Computed values

r²SCAN run on HfW2S3Se3, nanosheet (remark: doubtful) finished: ionisation energy = 5.82 eV
GGA-PBE run on ordered W0.5Mo0.5 [#65] finished: density of states N(E) averaged over approximately EF ± 0.2 eV = 0.545 states/eV per atom, ⟨vF⟩ = 7.572 10⁵ m/s
CHGNet 0.3.0 (machine-learned potential) run on niobium vanadium nitride Nb2VN3 [#187], +3.6% biaxial strain in the (0001) plane finished: V/N = 10.8 Å3/atom
r²SCAN run on barium iron tantalum oxide Ba2FeTaO6 [#123] finished: density of states N(E) averaged over approximately EF ± 0.2 eV = 0.139 states/eV per atom, spin polarisation near the Fermi level = -67.72 %, maximum local spin moment = 3.985 μB
GGA-PBEsol run on As3N5 [#44], -1.2% biaxial strain in the (100) plane finished: calculated smallest direct gap = 1.436 eV
GGA-PBE run on SnTeO4 [#65] finished: lattice parameter a = 7.035 angstrom, cell parameter along the b axis = 7.051 angstrom, unit-cell edge length c = 3.328 angstrom, ρ = 6.243 g/cm3, mean nearest-neighbour (NN) spacing = 2.121 angstrom
MACE-MPA-0 (machine-learned potential) run on barium aluminum ruthenium oxide BaAl2RuO6 [#11] finished: compression modulus = 49 GPa
rev-vdW-DF2 run on WMo3S4Te4 [Pm], -1.5% biaxial strain in the (001) plane finished: V/N = 21.3 Å3/atom